According to PBEsol (partly with r2SCAN force constants) + T-matrix and Boltzmann transport, Na_i in cubic diamond (carbon) (N_defect = 1e20 cm^-3, charge state -1, free-carrier scattering omitted) (remark: the same calculation in r2SCAN missed its lab check on dopants that give free carriers; from a small supercell, whose images affect the defect strongly) has an average phonon-defect scattering rate at 4 THz of 2.5 ns⁻¹, an average phonon-defect scattering rate at 6 THz of 29 ns⁻¹, an average phonon-defect scattering rate at 8 THz of 360 ns⁻¹, an average phonon-defect scattering rate at 12 THz of 200 ns⁻¹, an average phonon-defect scattering rate at 16 THz of 200 ns⁻¹ and an average phonon-defect scattering rate at 24 THz of 210 ns⁻¹.
According to r2SCAN, Fe diffusion by exchange with a vacancy in zirconium disilicide (Cmcm, #63) (on Zr's site, paired with a Zr vacancy, axes c < a < b) has a QTAIM (Bader) net atomic charge of Fe at the saddle point of -1.01 e, a magnetic moment of Fe at the transition state of 0 Bohr magnetons, a relaxation volume ΔV_rel at the transition state of 1.9 Å3, a d_min(Fe-Si) at the TS of 2.19 Å and a d_min(Fe-Zr) at the TS of 2.53 Å.
According to HSE06 on r2SCAN geometries, a Ga atom (bonded to 5 O; 3.68 Å from the defect) at an O vacancy holding one H (charge +1; as H on metal; the missing O was bonded to 3 Ga and 1 Zn; nearest metals Ga at 1.7 Å, Ga at 2.1 Å, Ga at 2.3 Å, Zn at 2.8 Å and Ga at 3.5 Å) in gallium zinc oxide (amorphous, 5 Ga per 1 Zn) (remark: such values missed their lab check; a learned potential made the glass) has a ⁷¹Ga quadrupole coupling C_Q (eQV_zz/h) of 14.3 MHz.
According to r2SCAN on r2SCAN+rVV10 geometries, the adsorbed product of the step NH3 → NH2* + H* (NH3 dissociates at a bond to H) on bare (111)-oriented aluminum surface (at a coverage of 0.91/nm²) (remark: the product may have lower forms) has a work function after adsorption of 3.86 eV.
According to r2SCAN+rVV10, the etch step (*Ge)2GeBr2 + HBr(g) → (*Ge)GeBr3 + *GeH (HBr breaking the Ge-Ge back bond; once the site has reacted with 1 HBr) on germanium (100) surface in the 2×1 reconstruction with one hydrogen atom at each end of every dimer (A_cell = 1.28 nm²) has a change in outward dipole moment per cell after the reaction step and removal of any gaseous product, relative to the surface before the step of -0.15 e Å.
At the r2SCAN+rVV10 level, the reaction O-H* + O-W(NtBu)2(NMe2)* → (O)2W(NtBu)2* + HNMe2 (later ligand exchange; following O-H* + W(NtBu)2(NMe2)2 → O-W(NtBu)2(NMe2)* + HNMe2; the grafted W is bonded to one O and two OH of the surface) on hydroxylated α-Al2O3(0001), with 15.3 bridging OH per nm² (A_cell = 1.37 nm²) (remark: not checked against measurements; other bonds change too) shows a reaction energy ΔE with the products at infinite separation of 1.69 eV and a desorption energy of the gas-phase product of 1.70 eV.
According to PBEsol, zirconia (Pca21, #29) (polar o-phase (b < c < a setting), uniaxial tensile stress along [001], lateral stresses relaxed) (remark: the same calculation in r2SCAN missed its lab check; the functionals may not fail in the same way) has an ideal strength in tension (first peak of the true stress vs. strain curve) of 21.4 GPa.
At the harmonic transition-state theory on optB88-vdW//rev-vdW-DF2 level, SiH2Cl2* dissociating to SiH2Cl* + Cl* on Ni/Si-terminated NiSi(111) at 1.3 iPr-amd/nm² (1.54 nm² cell, iPr-amd: N,N'-diisopropylacetamidinate) (remark: the same calculation in rev-vdW-DF2 missed its lab check on clean surfaces' barriers) shows a log10 k_f(200 °C) in s⁻¹ of 5.7, a log10 k_f(300 °C) in s⁻¹ of 6.7, a log10 k_f(400 °C) in s⁻¹ of 7.5, a log10 of the reverse reaction rate per site in s⁻¹ at unit coverages and 300 °C of -2.5 and a log10 of the reactive sticking coefficient at 300 °C, neglecting site blocking by the layer of -3.5.
At the PBEsol on HSE06 geometries level, a N_O-Ti_In pair in cubic indium oxide (charge +3, spin 1/2, on the In site with 6 O at a mean 2.19 Å, about C1 symmetry, nucleus: Ti with 5 O at 1.94 to 2.00 Å and 1 N at 1.97 Å, part of the defect, 1.97 Å from the atom with the most spin) (remark: not checked against measurements) shows a quadrupole coupling constant eQV_zz/h for titanium-47 of 44.6 MHz.
At the optB86b-vdW on r2SCAN geometries level, Ag on Mo's site in Mo3Al (Pm-3n) (rich limits set by the pure elements or spontaneous vacancies, ignoring other compounds) (remark: not checked against measurements) shows a heat of solution of bulk silver at the Mo-rich limit of 2.37 eV and a heat of solution of bulk silver at the Al-rich limit of 2.06 eV.
According to HSE06 on HSE06+D3(BJ) geometries, an added Cl atom (bonded to 2 Hf at 2.47 to 2.64 Å with an angle of 92°; 0.9 Å into the amorphous HfO2 from the interface) at an O dangling bond (backed by two Hf) with Cl in place of the O (charge 0; 0.9 Å into the amorphous HfO2 from the interface) in a stack of single-layer WSe2 with an amorphous HfO2 overlayer (remark: one small model of the interface) has a chlorine partial atomic charge (IAO scheme, ground state) of -0.31 e.
At the r2SCAN level, Zr at the coincidence interface of Rh(111) with Si-terminated 3C-SiC(111) (one solute atom per 0.75 nm², matched at 4:3 surface cells, rotated by 30°, SiC strained by 0.7% and 0.7%) (remark: not checked against measurements; an idealized interface, with no sites tried inside the SiC; the conductor would break within itself first; includes a transfer of charge that parted faces wouldn't have) shows an E_seg^FS, solute from a bulk substitutional site in Rh to the SiC fracture surface (negative = binding) of 2.20 eV.
At the transition-state theory on r2SCAN+rVV10 level, the reaction SiH4(g) → SiH3* + H* (dissociative adsorption) at the two atoms of one dimer (bare Ge and bare Ge) on clean Ge/Si(001)-(2×1) surface with three Ge layers on top (in-plane supercell area 2.36 nm²) (remark: this method missed its lab check on barriers) shows a log10 of the gas-surface reaction rate in s⁻¹ per free site at a reactant gas pressure of 1 Torr and 400 °C of 1.0, a log10 of the gas-surface reaction rate in s⁻¹ per free site at a reactant gas pressure of 1 Torr and 600 °C of 1.7, a log10 of the gas-surface reaction rate in s⁻¹ per free site at a reactant gas pressure of 1 Torr and 800 °C of 2.1, a log10 of the gas-surface reaction rate in s⁻¹ per free site at a reactant gas pressure of 1 Torr and 1000 °C of 2.4, a log10 k (s⁻¹) for barrier crossing from the adsorbed state, 400 °C of 7.2 and a log10 k (s⁻¹) for barrier crossing from the adsorbed state, 600 °C of 8.4.
According to binary-encounter-Bethe (BEB) theory on G0W0 levels//ωB97X-D3(BJ), gaseous HfHF2 (name: difluorohydridohafnium) (remark: not checked against measurements) has a k_iz (Maxwellian, T_e = 2 eV) of 3.3e-16 m³/s, a k_iz (Maxwellian, T_e = 3 eV) of 2e-15 m³/s, a k_iz (Maxwellian, T_e = 5 eV) of 1.1e-14 m³/s and a k_iz (Maxwellian, T_e = 10 eV) of 5.1e-14 m³/s.
At the RPBE ΔSCF on r2SCAN+rVV10 geometries level, a Cl atom (bonded to Mo) of intact adsorbed MoCl5 on bare (110)-oriented tantalum surface (at a coverage of 0.81/nm²) (remark: not checked against measurements; at best metastable, as a reacted form is lower; a charge-transfer final state, so the main line may lie higher) shows a BE(Cl 2p3/2) + Φ(adsorbate-free surface) − BE(Cl 2p3/2, Cl bonded to H in HCl gas) of -5.28 eV.
According to DD-RSH-CAM, Fe on Y's site in cubic Y2O3 (Ia-3) (on the 8a site with 6 O neighbours at a mean 2.28 Å) (remark: this charge state isn't settled) has a nearest-neighbor Fe-O distance (charge state +3) of 1.91 Å and a Fe off-site displacement, q = +3 of 0.31 Å.
At the r2SCAN+rVV10 level, a supported Mg_4 cluster on bare MgO(100) (energetically best arrangement flat on the substrate) shows a minimum intra-cluster Mg-Mg bond length of 2.97 Å, a nearest-neighbor distance to a surface O atom of 2.13 Å, a net spin magnetization of the cluster by Hirshfeld partitioning of 0.0 Bohr magnetons and an adhesion energy of the cluster to the support, without cluster relaxation energy (positive = attractive) of 2.63 eV.
At the PBEsol level, the band of the O-H stretch of hydrogen-bonded OH bonded to Hf and In (one mode per cell) at the reacting site before the step O-H* + O-HfCl3* → (O)2HfCl2* + HCl (earlier: HfCl4 binds at O-H and loses Cl as HCl) on amorphous InGaZnO4 with 6.9 OH per nm² (1.2 nm² cell) (remark: not checked against measurements; one small patch, and a learned potential made the glass; rough, from few k-points) shows an IR intensity per cell summed over both in-plane directions of 1400 km/mol.
At the PBEsol on HSE06 geometries level, a B_Si-Si_N pair in β-silicon nitride (charge +1, spin 1/2, on the N site with 3 Si at a mean 1.73 Å, about C1 symmetry, nucleus: Si with 3 N at 1.70 to 1.73 Å and 1 Si at 2.21 Å, 2.21 Å from the atom with the most spin) shows a local spin population from Voronoi analysis of 0.026 electrons.
At the r2SCAN level, diffusion of interstitial P in titanium nitride (Fm-3m, #225) (kick-out configuration with P in place of N at the energy minimum, taken at the highest saddle for 3D migration, with 2 N and 2 Ti around P) shows a P Bader charge of 0.50 e and a phosphorus atomic volume V from Bader partitioning of 10.0 Å3.
According to r2SCAN, a Zn atom (bonded to 4 O; 3.45 Å from the defect) at an O vacancy holding two H (charge 0; as two H on metals; the missing O was bonded to 2 In, 1 Ga and 1 Zn; nearest metals Zn at 2.1 Å, Ga at 2.1 Å, In at 2.2 Å, In at 2.3 Å and In at 3.4 Å) in amorphous multicomponent oxide with In, Ga and Zn cations in a mole ratio of 5:1:3 (remark: not checked against measurements; a learned potential made the glass; with the core hole its sign may differ) has a ΔE_B(Zn 1s, initial state) with respect to the pristine-film Zn average of 0.34 eV and a Zn 1s binding energy shift without final-state effects, relative to the same atom in the absence of the defect of 0.00 eV.
According to RPBE on rescaled rev-vdW-DF2 geometries, H out-diffusion at Al-terminated Al3Ti(110) (hydrogen overlayer of 10.0 atoms/nm² (7 per cell), most loosely bound atom migrating from its most stable interstitial site in the top 2.15 Å to its most stable adsorption site, others left adsorbed) (remark: not checked against measurements) has an effective barrier for the overall process, ZPE not included of 0.14 eV.
According to r2SCAN, one excess Mo atom in hydrogenated a-SiCN at 21 at.% H (net charge 0, mean of the cells) (remark: the glass is a bond-switching model; the guest binds to a flaw of the glass in some cells) has a Q_Bader(Mo) at the initial minimum of the migration path of 0.91 e, a net magnetic moment (spin) before the hop of 1 Bohr magnetons, a nearest-neighbor distance of Mo in the initial state of migration of 1.86 Å and a host strain energy at the start of the migration path of 1.55 eV.
According to HISS, silicon on the carbon site near the interface of nitrided SiO2 on 4H-SiC(11-20) (4H-SiC side of interface 2, depth 6.8 Å, site with 4 Si neighbors) (remark: one site in one model; the same calculation in HSE06 missed its lab check) has a (+1/0) charge transition level above the VBM of 4H-SiC of 0.45 eV.